Simulation summary

We ran r²SCAN on a Ga atom (bonded to 4 O; 2.81 Å from the defect) at interstitial H (charge +1; as a hydroxyl; nearest metals Ga at 2.5 Å, Ga at 2.5 Å, Ga at 2.8 Å, Zn at 3.1 Å and Zn at 3.3 Å) in amorphous Ga-Zn oxide (Ga:Zn = 5:1) (remark: not checked against measurements; a learned potential made the glass; without the cell's charged background, about 0.2 eV higher per unit of positive charge; with the core hole its sign may differ) and found that its initial-state Ga 1s binding-energy shift (relative to its element's mean in the defect-free film) is -0.27 eV and its initial-state Ga 1s binding-energy shift (relative to the same atom without the defect) is 0.08 eV.